* ordered Mg0.5Zn0.5HfN2 (C2): RPA@r2SCAN alloy formation enthalpy from the I-42d parent compounds ZnHfN2 and MgHfN2 -1.387 meV per atom